Computed values

Ni3AuIn2 [No. 191] by PBEsol → DOS within ~0.2 eV of EF 0.759 states/eV per atom
Zr3S4Te2 [P3m1], at 3 GPa by rev-vdW-DF2 → DOS within ~0.2 eV of EF 0.282 states/eV per atom
ZrCo2Ga [Fm-3m], on the lattice of ZrPd2Ga by SOGGA → DOS within ~0.2 eV of EF 0.503 states/eV per atom, average band velocity magnitude at EF 3.239 10⁵ m/s, spin polarisation near the Fermi level 61.67 %, largest single-site spin moment (m_max) 0.691 μB
CaRhO [No. 131], in the CaRhN lattice by PBEsol → DOS within ~0.2 eV of EF 0.620 states/eV per atom